Simulation summary

According to r2SCAN, delta-WN has a G-modulus of 177 GPa and an E-modulus of 463 GPa. Measurements on WN (phase not stated) find a Young's modulus of 390 GPa (single crystal).
At the r²SCAN+rVV10 level, orthorhombic CaBi$_2$Ta$_2$O$_9$ shows a G-modulus of 68 GPa and an E-modulus of 162 GPa.
According to r2SCAN, TiNbOs [Cmcm] has a G-modulus of 118 GPa and an E-modulus of 302 GPa.
According to r2SCAN, Mn$_3$Pd$_5$Sn$_2$ [R-3m] has a G-modulus of 32 GPa and an E-modulus of 90 GPa.
According to r²SCAN+rVV10, GeSiS$_4$ [I-4] has a G-modulus of 20 GPa and an E-modulus of 49 GPa.
At the r2SCAN level, Ag$_8$In$_3$ [C2/m] shows a G-modulus of 21 GPa and an E-modulus of 59 GPa.
At the r²SCAN+U level, Sr$_2$Mn(PO$_4$)(P$_2$O$_7$) [P2$_1$/c] shows a G-modulus of 42 GPa and an E-modulus of 104 GPa.
According to r²SCAN+rVV10, Ca$_2$AuP [R-3m] has a G-modulus of 25 GPa and an E-modulus of 62 GPa.